Computed values

Crystal, Space group, System, Method, Result
SnSi₇, "I4̄2m, no. 121", under 4 GPa pressure, PBE0, calculated E_g^dir 1.729 eV
Mg₂Y₂Cu₂AsP₃, "Cm, no. 8", -, DFT (PBEsol), formation energy from the elements -0.9 eV per atom